DFT results

YGa6 in P4/nbm was studied in DFT-r2SCAN, where its Ga–Ga nearest-neighbor distance equals 2.43 Å and its minimum Y–Ga interatomic distance equals 3.06 Å.
BaSrAs2 in P-62m was studied in r2SCAN+rVV10, where its As–As nearest-neighbor distance equals 2.45 Å, its minimum Ba–As interatomic distance equals 3.24 Å and its minimum Sr–As interatomic distance equals 3.25 Å.
KAlSiO4 in P31c was studied in DFT-r2SCAN, where its minimum Si–O interatomic distance equals 1.62 Å, its minimum Al–O interatomic distance equals 1.74 Å and its minimum K–O interatomic distance equals 2.93 Å.
Gd5Mo2O12 in P1 was studied in r2SCAN+U, where its minimum Mo–O interatomic distance equals 1.87 Å and its minimum Gd–O interatomic distance equals 2.26 Å.
Within r2SCAN+rVV10, Cs2CdBr2Cl2 in I4/mmm is found to have a minimum Cd–Cl interatomic distance of 2.64 Å, a minimum Cd–Br interatomic distance of 2.73 Å and a minimum Cs–Cl interatomic distance of 3.56 Å.
Within DFT-r2SCAN, SrAl4O7 in Pmn21 is found to have a minimum Al–O interatomic distance of 1.73 Å and a minimum Sr–O interatomic distance of 2.38 Å.
Within DFT-r2SCAN, YNi4As2 in P42/mnm is found to have a minimum Ni–As interatomic distance of 2.38 Å and a minimum Y–As interatomic distance of 2.87 Å.
Sr2Cu(SeO3)3 in P-1 was studied in DFT-r2SCAN, where its minimum Se–O interatomic distance equals 1.68 Å, its minimum Cu–O interatomic distance equals 1.96 Å and its minimum Sr–O interatomic distance equals 2.53 Å.